Sn2PtS4Se2 (Cm)
functional: HSE06+D3
calculated band gap: 1.92 eV

Ag2CrBr6 (R-3), sheet, 2 layers
functional: HSE06
remark: doubtful: the run may have ended in a false, metastable or unconverged electronic or spin state
largest spin moment on one atom: 3.072 μB